MnCl2(10-14), reaction Mn* + 2 Cl* + H2O(g) → Mn vacancy + MnCl(OH)(g) + HCl(g) at a top Mn atom (originally bonded to 5 Cl), 1.58 nm² cell
functional: rev-vdW-DF2//r²SCAN+rVV10
remark: r2SCAN+rVV10 missed its lab check on which materials etch
overall reaction energy per atom removed: 3.08 eV

β-phase PbF2(111), reaction Pb* + 2 F* + Ga(NMe2)3(g) → Pb vacancy + PbF(NMe2)(g) + GaF(NMe2)2(g) at a top Pb atom (originally bonded to 7 F), cell area 1.35 nm²
functional: ωB97M-V//r²SCAN+rVV10
remark: r2SCAN+rVV10 missed its lab check on which materials etch; may include a rearrangement of the surface; the vacancy's form may be peculiar to r2SCAN+rVV10
overall reaction energy per atom removed: 2.95 eV

fluorinated m-ZrO2(-111), F areal density 18.0 × 10¹⁴ cm⁻², reaction Zr* + 4 F* + 4 CH3OH(g) → Zr vacancy + Zr(OCH3)4(g) + 4 HF(g) at a top Zr atom (originally bonded to 6 F; already out on the surface, 6.4 Å from its lattice site), 1.33 nm² supercell with the surface rebuilt
functional: RPBE//r²SCAN+rVV10
remark: r2SCAN+rVV10 missed its lab check on which materials etch; the surface has many rebuilt forms, and lower ones may exist; the surface is metastable, as it has a lower form
overall reaction energy per atom removed: 3.03 eV

SnF4 (001), reaction Sn* + 4 F* + 4 HBr(g) → Sn vacancy + SnBr4(g) + 4 HF(g) at a top Sn atom (originally bonded to 6 F), cell area 1.65 nm²
functional: HSE06-D3(BJ)//r²SCAN+rVV10
remark: r2SCAN+rVV10 missed its lab check on which materials etch
overall reaction energy per atom removed: 1.42 eV

bulk crystalline Ga2O3 [C2/m], etch reaction 1/2 Ga2O3(s) + 3 HCl(g) + N2H4(g) → GaCl3(N2H4)(g) + 1.5 H2O(g)
functional: ωB97M-V//r²SCAN+rVV10
remark: only r2SCAN+rVV10 has a lab check's verdict
overall reaction energy per atom removed: -1.43 eV

bulk crystalline ZrF4 [C2/c], etch reaction ZrF4(s) + 2 Hacnac(g) → ZrF2(acnac)2(g) + 2 HF(g) (acnac = 4-iminopent-2-en-2-olate)
functional: HSE06-D3(BJ)//r²SCAN+rVV10
remark: only r2SCAN+rVV10 has a lab check's verdict
overall reaction energy per atom removed: 2.19 eV

fivefold site on the (01-12) surface of GaF3, reaction Ga* + 3 F* + en(g) → Ga vacancy + GaF3(en)(g) (en = ethylenediamine) at a top Ga atom (originally bonded to 5 F), cell area 2.01 nm²
functional: rev-vdW-DF2//r²SCAN+rVV10
remark: not checked against measurements
overall reaction energy per atom removed: 1.83 eV

SrF2 (111), reaction Sr* + 2 F* + 2 PMe3(g) → Sr vacancy + SrF2(PMe3)2(g) at a top Sr atom (originally bonded to 7 F), cell area 1.29 nm²
functional: r²SCAN+rVV10
remark: not checked against measurements
overall reaction energy per atom removed: 5.27 eV

bulk crystalline Y2O3 [Ia-3], etch reaction 1/2 Y2O3(s) + 3 HCl(g) + 2 THF(g) → YCl3(THF)2(g) + 1.5 H2O(g)
functional: HSE06-D3(BJ)//r²SCAN+rVV10
remark: only r2SCAN+rVV10 has a lab check's verdict
overall reaction energy per atom removed: -1.48 eV

CuCl (110), reaction Cu* + Cl* + NH3(g) → Cu vacancy + CuCl(NH3)(g) at a top Cu atom (originally bonded to 3 Cl), cell area 1.60 nm²
functional: rev-vdW-DF2//r²SCAN+rVV10
remark: not checked against measurements; the whole slab distorted, so it may not be the real surface
overall reaction energy per atom removed: 0.65 eV

SnO2(110) (rutile, fluorinated, F coverage 9.3 nm⁻²), reaction Sn* + 4 F* + 4 HCOOH(g) → Sn vacancy + Sn(HCOO)4(g) + 4 HF(g) at a top Sn atom (originally bonded to 5 O and 1 F), cell area 1.29 nm²
functional: r²SCAN+rVV10
remark: this method missed its lab check on which materials etch; sensitive to the slab's thickness
overall reaction energy per atom removed: 5.39 eV

(100)-oriented NiO with a clean surface, reaction Ni* + 2 HCl(g) + PMe3(g) → Ni vacancy holding 2 H + NiCl2(PMe3)(g) at a top Ni atom (originally bonded to 5 O), cell area 1.38 nm²
functional: HSE06-D3(BJ)//r²SCAN+rVV10
remark: not checked against measurements; a structure isn't fully relaxed; another spin state is close in energy
overall reaction energy per atom removed: -0.68 eV